{"compound": "hcp Cs", "method": "r2SCAN", "near-Fermi-level density of states (DOS, window half-width ≈ 0.2 eV) [states/eV per atom]": 1.147, "average band velocity magnitude at EF [10⁵ m/s]": 6.065}
{"compound": "WMoS2Te2", "system": "sheet", "method": "PBEsol", "a [Å]": 3.316, "lattice parameter b [Å]": 5.745, "mean nearest-neighbour distance [Å]": 2.503, "separation of the outermost nuclei along the surface normal [Å]": 3.381}
{"compound": "Sn₂Si₃", "space_group": "Cm, no. 8", "system": "+2% (001) biaxial strain, out-of-plane dimension fixed", "method": "PBE", "calculated Eg [eV]": 0.30}
{"compound": "SrCaSn2O6", "space_group": "Fm-3m", "method": "PBEsol", "a [Å]": 8.071, "crystallographic density Dx [g/cm^3]": 5.827, "mean nearest-neighbour distance [Å]": 2.185, "shortest Sn–neighbor distance in the first coordination shell [Å]": 2.018, "distance from Sn to its farthest first-shell neighbor [Å]": 2.018}
{"compound": "AuInAs₂", "space_group": "P4/mmm, no. 123", "method": "PBEsol", "crystallographic density Dx [g/cm^3]": 9.450, "mean nearest-neighbour distance [Å]": 2.685, "a [Å]": 3.850, "lattice constant c [Å]": 5.472, "⟨d⟩ from the Au site to its 14 NNs [Å]": 3.245}
{"compound": "As₂Te₂S", "space_group": "R3m, no. 160", "method": "LDA", "average volume per atom [Å³ per atom]": 23.8}
{"compound": "ScInN₂", "space_group": "P4/mmm, no. 123", "system": "uniaxial strain ε = -3% along [110]", "method": "SevenNet-l3i5+D3(BJ) (machine-learned potential)", "strain energy [meV atom⁻¹]": 10.96, "applied uniaxial stress (σ > 0 for tension) [GPa]": -10.12}
{"compound": "Ga3InSb4", "space_group": "P3m1", "method": "PET-MAD-S 1.6 (machine-learned potential)", "average volume per atom [Å³ per atom]": 30.4}